Simulation summary

According to B3LYP-D4/C-PCM with 12 explicit outer waters, the uncharged aqueous species [Mo(C₆H₆O₇)(OH)₂(H₂O)] (octahedral, triplet, ligand bound by 1 alcohol OH and 2 carboxyl O, protonated at carboxyl O and coordinated alcohol O; ligand, in any protonation state: citrate) has a d_av(Mo–O_carboxyl) of 2.077 Å, a d_mean(Mo–OH_alc) of 2.191 Å, an average Mo–O(hydroxide) bond length of 1.905 Å, a mean Mo–O(water) bond distance of 2.132 Å, a number of H-bonds donated by the solute to the outer waters of 5 and a n_HB accepted from outer-shell waters of 6.